Computed values

Ti₃Pt₃Ge₂Si (space group Imm2, No. 44) (+0.8% biaxial strain parallel to (001)) was studied in MACE-MPA-0 (machine-learned potential), where its average volume per atom equals 17.8 Å³/atom.